wurtzite gallium(III) nitride, calcium dopant on a gallium site next to an interstitial hydrogen atom, charge +1, spin 1/2, about C1 symmetry, nucleus: Ga with 4 N at 1.93 to 1.96 Å, 1.96 Å from the atom with the most spin
functional: HSE06
remark: the isotropic part lacks core polarization
principal value of A(⁶⁹Ga) closest to zero: -97.5 MHz
intermediate-magnitude principal value of the ⁶⁹Ga hyperfine tensor: -102 MHz
largest-magnitude principal value of the ⁶⁹Ga hyperfine tensor: -104 MHz